DFT results

Formula  Symmetry  lab value  Functional  Remark  Result
Sc2SbTe  R3m  -  PET-OMat-S (machine-learned potential)  -  Hill-averaged shear modulus GH 32.22 GPa; modulus of elasticity (Hill average) 82.31 GPa; ΔE (vs. R-3m phase) 38.58 meV atom⁻¹; ν (Hill average) 0.277; longitudinal acoustic velocity (polycrystalline average) 4.387 km s⁻¹; shear sound speed (polycrystalline) 2.435 km s⁻¹
MoCu2Ni  P4/mmm  -  MACE-MPA-0 (machine-learned potential)  doubtful: it relaxed to a cell whose proportions differ from the given one's by over 8%  Hill-averaged shear modulus GH 37.67 GPa; modulus of elasticity (Hill average) 104.6 GPa; second-order elastic constant C11 192.8 GPa; second-order elastic constant C12 171.5 GPa; second-order elastic constant C13 131.1 GPa; second-order elastic constant C33 172.0 GPa
NaCl-type lithium hydride  -  shear modulus = 35.9 GPa (polycrystal, 298 K, 6Li isotope, ultrasound), Young's modulus = 79.3 GPa (polycrystal, 298 K, 7Li isotope, Voigt average of single-crystal constants, ultrasound), C11 = 67.2 GPa (single crystal, 298 K, 7Li isotope, adiabatic), C12 = 14.9 GPa (298 K, adiabatic, 7Li isotope), C44 = 46.37 GPa (B1, single crystal, 298 K), Poisson's ratio = 0.089 (polycrystal, 298 K, 7Li isotope, Voigt average of single-crystal constants, ultrasound)  DFT (PBEsol)  -  Hill-averaged shear modulus GH 44.69 GPa; modulus of elasticity (Hill average) 95.63 GPa; second-order elastic constant C11 90.20 GPa; second-order elastic constant C12 10.50 GPa; second-order elastic constant C44 48.24 GPa; ν (Hill average) 0.070
NbW3CN3  Pmm2  -  PET-OMat-S (machine-learned potential)  -  Hill-averaged shear modulus GH 201.3 GPa; modulus of elasticity (Hill average) 508.5 GPa; ν (Hill average) 0.263; longitudinal acoustic velocity (polycrystalline average) 6.763 km s⁻¹; shear sound speed (polycrystalline) 3.834 km s⁻¹; θD^el 578.0 K